[vdW-DF-cx] MgBaGe in F-43m, cubic: formation energy = -0.4 eV/atom
[PBE+D3(BJ)] BiNbC2 in P3m1: formation energy = 0.8 eV/atom